Calculated properties

r²SCAN+rVV10 predicts that Ba3Mo2O9 (R-3c) has a bulk modulus of 85 GPa.

r2SCAN meta-GGA gives PbPtO2 (Imma) a bulk modulus of 104 GPa.